At the ωB97M(2)//PBE0-D3(BJ) level, the gas-phase reaction Al(CH3CH(CH2)CH3)2I → Al(CH3CH(CH2)CH3)2 + I (remark: not checked against measurements) shows a ΔH_rxn at 298 K of 371.8 kJ/mol.